According to DFT (PBEsol), MoAuSe4 (space group P2/m) has a compression modulus of 37 GPa.
At the DFT (PBEsol) level, Na2CdPb (space group F-43m) shows a compression modulus of 28 GPa.